With r²SCAN-L, we obtain for HfCuIn in P-62m (+1% biaxial strain in the (0001) plane) a volume per atom of 18.3 A^3/atom.

Calculations on Cs₂CrClBr₅ in I4mm (non-spin-polarized) with WC (remark: doubtful: it includes the strain energy of another functional's geometry) yield a ΔE vs. ferromagnetic start of 898.7 meV per Cr atom.

Calculations on Li₂RhGa in F-43m ((001)-plane biaxial strain: +2.4%, cell clamped out of plane) with HSE12s yield a near-Fermi-level density of states (DOS, window half-width ≈ 0.2 eV) of 0.289 states/eV per atom, a Fermi-surface average of v_F of 9.055 10⁵ m/s, a strain energy of 7.375 meV/atom and an average in-plane stress (tensile positive) of 3.911 GPa.

With DFT-HSE06, we obtain for ordered Hf₂In₀.₅Al₀.₅ in Cmmm (remark: doubtful: it includes the strain energy of another functional's geometry) a ΔE_f of -0.25 eV/atom.

Calculations on CoIrNiSi₆ in P3m1 with DFT-HSE06 yield a near-Fermi-level density of states (DOS, window half-width ≈ 0.2 eV) of 0.172 states/eV per atom.

With DFT-HSE06, we obtain for Ta2MnS2Se4 in P3m1 (spins ferromagnetic) a largest single-site spin moment (m_max) of 3.776 μ_B.

Calculations on LiGaGeSe4 in I-4 with r²SCANh yield a calculated E_g^dir of 3.021 eV.

With DFT-r2SCAN, we obtain for MnFe11Ir4 in Pm-3m (-1.6% biaxial strain in the (001) plane) a near-Fermi-level density of states (DOS, window half-width ≈ 0.4 eV) of 0.562 states/eV per atom, a spin polarization near E_F of -33.37 %, a largest single-site spin moment (m_max) of 3.524 μ_B, a strain energy of 4.951 meV/atom and an average in-plane stress (tensile positive) of -3.840 GPa.